Simulation summary

crystal; method; remark; computed Tauc gap [eV]; refractive index at 633 nm
melt-quenched amorphous Si0.55P0.3K0.15O1.93; r2SCAN with HSE06's shift; a learned potential made the glass; 7.26; 1.470
melt-quenched amorphous Nb0.5Hf0.23La0.19Al0.08O2.12; r2SCAN with HSE06's shift; a learned potential made the glass; 4.47; 2.087
melt-quenched amorphous hafnium silicon aluminum oxynitride (Hf0.71Si0.2Al0.09O0.782N0.782); r2SCAN with HSE06's shift; a learned potential made the glass; 3.50; 2.324
melt-quenched amorphous Zn0.6Si0.2W0.2O1.6; r2SCAN with HSE06's shift; a learned potential made the glass; 4.12; 1.876